Simulation summary

otherwise H-covered Si(001)-2×1, band of the umbrella of SiH3 bonded to Si (one mode per cell) at the reacting site after the step Si2H6(g) → Si2H5* + H* (at the two atoms of one dimer (bare Si and bare Si)), 2.4 nm² cell by r2SCAN+rVV10 (remark: the product may have lower forms) → harmonic vibrational frequency 865 cm-1, harmonic frequency ω of the deuterated analog (D for H) 641 cm-1
GaN, substitutional lithium on the gallium site, charge 0, Cs but nearly C3v symmetry, local vibrational mode: the 2nd highest of 5, mainly a stretch of N-Li, in a phonon gap by DFT-r2SCAN (remark: its lab check passed, but had no case like this) → harmonic frequency 448 cm-1, harmonic vibrational wavenumber after ⁷Li → ⁶Li substitution of the defect Li atom 456 cm-1, harmonic wavenumber after ¹⁴N → ¹⁵N isotope substitution at an N site 2.10 Å from the defect Li atom 440 cm-1
GaInO$_{4}$Zn [P2/m], pair made of a zinc monovacancy and the hydrogen interstitial, Ga and Zn ordered in rows, charge -1, Cs symmetry, local vibrational mode: the 2nd highest of 3, a bend or wag of H across its bond to O by DFT-r2SCAN → harmonic frequency 811 cm-1, harmonic wavenumber after ¹⁶O → ¹⁸O isotopic substitution of one oxygen atom 0.98 Å from the defect's hydrogen 808 cm-1
gaseous SeCl3, name: selenium trichloride by ωB97X-D3(BJ) → vibrational wavenumber in the harmonic approximation (mode 1 out of 6, lowest first) 107 cm-1, vibrational wavenumber in the harmonic approximation (mode 2 out of 6, lowest first) 140 cm-1, vibrational wavenumber in the harmonic approximation (mode 3 out of 6, lowest first) 182 cm-1, vibrational wavenumber in the harmonic approximation (mode 4 out of 6, lowest first) 282 cm-1, vibrational wavenumber in the harmonic approximation (mode 5 out of 6, lowest first) 330 cm-1, vibrational wavenumber in the harmonic approximation (mode 6 out of 6, lowest first) 450 cm-1
baddeleyite-type HfO$_{2}$, pair made of the hydrogen interstitial and the hydrogen interstitial, charge 0, C1 symmetry, local vibrational mode: the 3rd highest of 4, a rattling of H2 mixed with its rotation, which is far from harmonic by PBEsol at r2SCAN's lattice → harmonic frequency 1053 cm-1
alpha-cristobalite SiO$_{2}$ (101) surface carrying 4.9 × 10¹⁴ single silanols/cm², band of the Hf-N stretch of N bonded to two C and Hf (mixed with the rock of CH3 bonded to N; one mode per cell) at the reacting site after the step O-Hf(C5H5)(NMe2)2* → O-HfH(C5H5)(NMe2)* + MeN=CH2 (earlier: HfCp(NMe2)3 binds at O-H and loses NMe2 as HNMe2), lateral cell size 1.6 nm² by r2SCAN+rVV10 (remark: such values missed their lab check in r2SCAN+rVV10; the product may have lower forms) → harmonic vibrational frequency 541 cm-1, harmonic frequency ω of the deuterated analog (D for H) 480 cm-1
germanium (100)-(2×1) surface with one OH group and one hydrogen atom per dimer and the groups lined up on one side of the row, gain peak (mostly the symmetric C-H stretch of CH3 bonded to N) in the infrared difference spectrum (after less before, reacting groups only, field normal to the surface, 20 cm-1 line width) of the step O-H* + Hf(NEtMe)4 → O-Hf(NEtMe)3* + HNEtMe, lateral cell size 1.3 nm² by r2SCAN+rVV10 (remark: the product may have lower forms) → harmonic vibrational frequency 2941 cm-1
3C-CSi, hydrogen interstitial, 3C polytype, charge +1, Cs symmetry, local vibrational mode: the 2nd highest of 2, a bend or wag of H across its bond to C by DFT-r2SCAN → harmonic frequency 1043 cm-1, ω$_{harm}$ (²⁸Si → ³⁰Si at one Si 1.78 Å from defect H) 1040 cm-1
clean Si0.5Ge0.5(001)-2×1, gain peak (mostly the Si-H stretch of SiH bonded to Ge and two Si) in the infrared difference spectrum (after less before, reacting groups only, field normal to the surface, 20 cm-1 line width) of the step AsH3(g) → AsH2* + H* (at the two atoms of one dimer (bare Si and bare Si)), 2.5 nm² cell by r2SCAN+rVV10 (remark: the product may have lower forms) → harmonic vibrational frequency 2159 cm-1
MgO [Fm-3m], interstitial H next to interstitial H, charge 0, C3v symmetry, local vibrational mode: the 2nd highest of 4, a hindered rotation of H2, far from harmonic, 2-fold degenerate by PBEsol at r2SCAN's lattice (remark: the structure may be metastable in r2SCAN; the structure changed as it relaxed) → harmonic mode frequency ω (78-site supercell, Brillouin zone sampled at one point) 1605 cm-1
cubic Y2O3 [Ia-3], Si on Y's site, charge -1, C1 symmetry, local vibrational mode: the 2nd highest of 3, mainly a stretch of O-Si by RPBE at r2SCAN's lattice (remark: its lab check passed, but had no case like this) → harmonic frequency 734 cm-1
gaseous TiBr3⁻, triplet, anion of: titanium tribromide by ωB97X-D3(BJ) → vibrational wavenumber in the harmonic approximation (mode 1 out of 6, lowest first) 52 cm-1, vibrational wavenumber in the harmonic approximation (mode 2 out of 6, lowest first) 56 cm-1, vibrational wavenumber in the harmonic approximation (mode 3 out of 6, lowest first) 82 cm-1, vibrational wavenumber in the harmonic approximation (mode 4 out of 6, lowest first) 175 cm-1, vibrational wavenumber in the harmonic approximation (mode 5 out of 6, lowest first) 293 cm-1, vibrational wavenumber in the harmonic approximation (mode 6 out of 6, lowest first) 326 cm-1
β-Si3N4(0001) with 6.0 NH2 and 6.0 NH per nm², gain peak (mostly the antisymmetric N-H stretch of weakly hydrogen-bonded NH2 bonded to Si) in the infrared difference spectrum (after less before, reacting groups only, field normal to the surface, 20 cm-1 line width) of the step N-H* + SiMe3(NMe2) → N-SiMe2(NMe2)* + CH4, 1.5 nm² cell by r2SCAN+rVV10 (remark: such values missed their lab check in r2SCAN+rVV10; the product may have lower forms) → harmonic vibrational frequency 3618 cm-1
α-Al2O3 [R-3c], C on Al's site next to Zn on Al's site, charge 0, C1 symmetry, local vibrational mode: the 3rd highest of 3, mostly of atoms other than the defect's C by DFT-r2SCAN (remark: its lab check passed, but had no case like this) → harmonic frequency 1050 cm-1
bixbyite In2O3 [Ia-3], interstitial O, charge +2, C1 symmetry, local vibrational mode: the highest of 2 by DFT-r2SCAN (remark: its lab check passed, but had no case like this) → harmonic frequency 904 cm-1, harmonic LVM frequency with the defect's ¹⁶O replaced by ¹⁸O 875 cm-1, harmonic LVM frequency (¹⁸O instead of ¹⁶O on one atom 1.44 Å away from the defect oxygen) 891 cm-1
baddeleyite (O$_{2}$Zr), pair made of substitutional carbon on the oxygen site and the hydrogen interstitial, charge +3, at a 3-fold site of O, C1 symmetry, local vibrational mode: the 2nd highest of 5, a bend or wag of H across its bond to C by PBEsol at r2SCAN's lattice → harmonic frequency 1359 cm-1
gaseous HfHCl2⁻, singlet, anion of: dichlorohydridohafnium by ωB97X-D3(BJ) → vibrational wavenumber in the harmonic approximation (mode 1 out of 6, lowest first) 44 cm-1, vibrational wavenumber in the harmonic approximation (mode 2 out of 6, lowest first) 173 cm-1, vibrational wavenumber in the harmonic approximation (mode 3 out of 6, lowest first) 194 cm-1, vibrational wavenumber in the harmonic approximation (mode 4 out of 6, lowest first) 309 cm-1, vibrational wavenumber in the harmonic approximation (mode 5 out of 6, lowest first) 320 cm-1, vibrational wavenumber in the harmonic approximation (mode 6 out of 6, lowest first) 1027 cm-1
(NH$_{2}$ + H)/AlN(10$\bar{1}$0) at full coverage (one NH$_{2}$ atop each surface Al, one H atop each surface N), band of the bend of NH bonded to three Al (the 2nd highest in wavenumber of 4 such; one mode per cell) at the reacting site after the step N-H* + SiMe3(NMe2) → N-SiMe3* + HNMe2, lateral cell size 0.9 nm² by r2SCAN+rVV10 (remark: the product may have lower forms) → harmonic vibrational frequency 971 cm-1, harmonic frequency ω of the deuterated analog (D for H) 763 cm-1
gaseous YI3⁻, doublet, anion of: yttrium triiodide by ωB97X-D3(BJ) → vibrational wavenumber in the harmonic approximation (mode 1 out of 6, lowest first) 17 cm-1, vibrational wavenumber in the harmonic approximation (mode 2 out of 6, lowest first) 33 cm-1, vibrational wavenumber in the harmonic approximation (mode 3 out of 6, lowest first) 36 cm-1, vibrational wavenumber in the harmonic approximation (mode 4 out of 6, lowest first) 130 cm-1, vibrational wavenumber in the harmonic approximation (mode 5 out of 6, lowest first) 219 cm-1, vibrational wavenumber in the harmonic approximation (mode 6 out of 6, lowest first) 220 cm-1
gaseous RhHF2⁻, doublet, anion of: difluorohydridorhodium by ωB97X-D3(BJ) → vibrational wavenumber in the harmonic approximation (mode 1 out of 6, lowest first) 145 cm-1, vibrational wavenumber in the harmonic approximation (mode 2 out of 6, lowest first) 204 cm-1, vibrational wavenumber in the harmonic approximation (mode 3 out of 6, lowest first) 483 cm-1, vibrational wavenumber in the harmonic approximation (mode 4 out of 6, lowest first) 517 cm-1, vibrational wavenumber in the harmonic approximation (mode 5 out of 6, lowest first) 611 cm-1, vibrational wavenumber in the harmonic approximation (mode 6 out of 6, lowest first) 2183 cm-1
gaseous CuBr2⁺, triplet, cation of: copper dibromide by ωB97X-D3(BJ) (remark: a ground state's spin is unsure) → vibrational wavenumber in the harmonic approximation (mode 1 out of 4, lowest first) 48 cm-1, vibrational wavenumber in the harmonic approximation (mode 2 out of 4, lowest first) 50 cm-1, vibrational wavenumber in the harmonic approximation (mode 3 out of 4, lowest first) 164 cm-1, vibrational wavenumber in the harmonic approximation (mode 4 out of 4, lowest first) 264 cm-1
beta-Ga$_{2}$O$_{3}$, pair made of substitutional fluorine on the oxygen site and the hydrogen interstitial, charge 0, at a 3-fold site of O, C1 symmetry, local vibrational mode: the highest of 3, mainly a stretch of Ga-H by HSE06 at r2SCAN's lattice (remark: rough, as the stretch pulls hard on its neighbours) → harmonic frequency 1820 cm-1
gaseous HfF2Cl⁺, singlet, cation of: chlorodifluorohafnium by ωB97X-D3(BJ) → vibrational wavenumber in the harmonic approximation (mode 1 out of 6, lowest first) 107 cm-1, vibrational wavenumber in the harmonic approximation (mode 2 out of 6, lowest first) 140 cm-1, vibrational wavenumber in the harmonic approximation (mode 3 out of 6, lowest first) 175 cm-1, vibrational wavenumber in the harmonic approximation (mode 4 out of 6, lowest first) 457 cm-1, vibrational wavenumber in the harmonic approximation (mode 5 out of 6, lowest first) 724 cm-1, vibrational wavenumber in the harmonic approximation (mode 6 out of 6, lowest first) 740 cm-1
gaseous MoBr(CO)⁺, quintet, cation of: bromo(carbonyl)molybdenum by ωB97X-D3(BJ) → vibrational wavenumber in the harmonic approximation (mode 1 out of 6, lowest first) 56 cm-1, vibrational wavenumber in the harmonic approximation (mode 2 out of 6, lowest first) 300 cm-1, vibrational wavenumber in the harmonic approximation (mode 3 out of 6, lowest first) 319 cm-1, vibrational wavenumber in the harmonic approximation (mode 4 out of 6, lowest first) 334 cm-1, vibrational wavenumber in the harmonic approximation (mode 5 out of 6, lowest first) 342 cm-1, vibrational wavenumber in the harmonic approximation (mode 6 out of 6, lowest first) 2301 cm-1